First-principles data

Crystal, Space group, Case, Functional, Remark, Result
TiMoWO9, "P4mm, no. 99", -, PET-OMat-S (machine-learned potential), -, volume per atom 14.4 Å³/atom
TaNbCoSi2, "Imm2, no. 44", -, DFT-HSE06, -, bulk elastic modulus 237 GPa
WMo2S6, "Cm, no. 8", "two-dimensional crystal, number of layers: 2", rVV10, -, energy of cleavage 0.47 J/m2
D022 TaAl3, -, "Re_Al center (site 1 of 2), 1/27 substitution", DFT-r2SCAN, -, average DOS within approximately ±0.4 eV of the Fermi level 0.295 states/eV per atom
In2Al4P3Sb3, "P3m1, no. 156", "Zn_In center (next to 3 P and 1 Sb), 1/8 substitution", DFT-PBEsol, "doubtful: the moment doesn't fit the electron count, so bands are partly filled on this k-mesh", net spin magnetic moment per cell 0.555 μB; highest spin moment of any atom 0.067 μB
CoSb2O3Br2, P-1, -, DFT-HSE06, not the ground state, highest spin moment of any atom 2.700 μB
HfSn2GeO8, Cmmm, "(010) surface, 10.0 Å film", DFT-PBEsol, -, electron affinity (EA) 5.89 eV
SrAuZn2Sn, "I4mm, no. 107", "Ge_Sn center, Ge doping level: 20%", r2SCAN+SOC, -, average DOS within approximately ±0.4 eV of the Fermi level 0.328 states/eV per atom